Computed values

1. Zr3V3N4 [R32]: PET-OMAD-S (machine-learned potential) mean atomic volume 12 Å3/atom
2. SnSi3 [C2/m]: hybrid DFT (HSE06) calculated electronic band gap 0.6 eV
3. Al2NP [R3m]: N12 c44 58.81 GPa, ν (Hill average) 0.284, estimated Vickers hardness (empirical correlation) 8.886 GPa, longitudinal wave speed cL in a polycrystal 8.252 km/s, speed of sound (shear waves, polycrystal) 4.530 km/s, elastic Debye temperature θD 619.1 K
4. Rb4KH5 [R-3m]: r2SCAN+D3(BJ)-ATM (remark: without LO-TO splitting) top zone-centre optical mode 772 1/cm
5. CoBi2O6 [P-31m], +0.8% [0001] uniaxial strain: hybrid DFT (HSE06) largest local magnetic moment (spin contribution) 2.758 μ_B
6. Ba4Pd4Te3Se [Imm2]: SevenNet-0 (machine-learned potential) speed of sound (shear waves, polycrystal) 1.601 km/s, elastic Debye temperature θD 173.9 K
7. Si4S7O [P1]: DFT (r2SCAN) mean atomic volume 21 Å3/atom
8. CdSnS2 [P4/mmm], on the lattice of CdPbS2: LAK average DOS within approximately ±0.2 eV of the Fermi level 0.132 states/eV per atom
9. B5As2Sb3 [Imm2]: PET-OMat-S (machine-learned potential) (remark: without LO-TO splitting) top zone-centre optical mode 649 1/cm
10. NbAl [Cm]: hybrid DFT (HSE06) calculated electronic band gap 0.0 eV
11. CoAuCu [P3m1], +1% biaxial strain in the (11-20) plane: HISS net magnetic moment μ 0.7 μB per atom
12. Au4Cu2Ga [I4/mmm]: PET-OMat-S (machine-learned potential) (remark: doubtful: it relaxed to a cell whose proportions differ from the given one's by over 8%) lowest zone-center optical phonon frequency (negative if imaginary) 11.65 1/cm
13. Sc6SiGeC2 [Fm-3m], (001) in-plane biaxial strain of -1.6%: DFT (PBEsol) (remark: without LO-TO splitting) top zone-centre optical mode 623 1/cm
14. LiNbPtZn [F-43m]: DFT (PBEsol) directionally averaged hole effective mass (harmonic mean) 0.213 m_0
15. Zn2GaAl2 [I4/mmm]: HISS mean atomic volume 18 Å3/atom
16. MgC2 [P42/mnm], -0.5% biaxial strain in the (001) plane: DFT (r2SCAN) mean atomic volume 13 Å3/atom
17. Au3TaSe2Te2 [Cmm2]: DFT (PBEsol) bulk modulus B0 34 GPa
18. AlPbO3 [P-31m]: DSH+SOC calculated electronic band gap 1.6 eV
19. MoCu [P4/mmm], constrained to the MoIr lattice: hybrid DFT (HSE06) average DOS within approximately ±0.2 eV of the Fermi level 0.540 states/eV per atom, mean Fermi velocity ⟨vF⟩ 6.881 10⁵ m/s
20. LiMgLaPd2 [I-4m2], +0.8% [100] uniaxial strain: vdW-DF-cx mean atomic volume 20 Å3/atom
21. Sr2GaGe [Amm2]: DFT (PBEsol) (remark: without LO-TO splitting) top zone-centre optical mode 183 1/cm
22. Rb2NaRhI4Br2 [C2/m]: DFT (LDA) mean atomic volume 34 Å3/atom
23. Hf2TiSb [P4/mmm]: hybrid DFT (HSE06) calculated electronic band gap 0.0 eV
24. Li3Mg2BiO6 [C2/m]: MACE-MPA-0 (machine-learned potential) (remark: without LO-TO splitting) top zone-centre optical mode 566 1/cm
25. SrZnSi2N4 [I-4]: DFT (r2SCAN) density 4.656 g/cm3, nearest-neighbor distance averaged over all atoms 1.893 Å, lattice constant a 5.004 Å, c lattice constant 7.554 Å, mean distance between the strontium site and the 4 closest atoms 2.439 Å
26. K2NaPO4 [I-4]: DFT (r2SCAN) mean atomic volume 16 Å3/atom
27. NaLiIn2Te4 [I-4]: PBEsol+D3(BJ) calculated direct gap Eg,dir 1.457 eV
28. Te2Se [R3m], (0001) in-plane biaxial strain of -2%: MACE-MPA-0+D3(BJ) (machine-learned potential) strain energy per atom 4.801 meV atom⁻¹, mean in-plane normal stress in the tension-positive convention -1.346 GPa
29. ScRhNiLi [F-43m]: DFT (r2SCAN) lowest zone-center optical phonon frequency (negative if imaginary) 150.6 1/cm
30. WMoN2 [Amm2]: DFT (r2SCAN) formation energy -0.3 eV/atom
31. Cd2Zn3S2Se3 [Imm2]: DFT (LDA) mean atomic volume 23 Å3/atom
32. CdSiAsP [I212121]: DFT (PBEsol) formation energy -0.2 eV/atom